rev-vdW-DF2//r²SCAN+rVV10 predicts that the reaction O-H* + AsH3 → O-AsH2* + H2 on amorphous HfO2 film surface with an areal OH density of 6.7/nm² (slab cell with a surface area of 1.19 nm²) (remark: not checked against measurements; one patch of a glass that a learned potential made) has a reaction energy from the separated reactants to the adsorbed products of 0.32 eV, an overall energy change of reaction from isolated reactants to isolated products of 0.41 eV and a byproduct desorption energy, E_des of 0.08 eV.